In₂Ga₄AsP₃Sb₂ (C2); PET-OMat-S+D3(BJ) (machine-learned potential); bulk modulus B: 60 GPa
Al₃P₂As (Imm2); GFN1-xTB (tight binding); lowest zone-center optical phonon frequency (negative if imaginary): 88.18 cm-1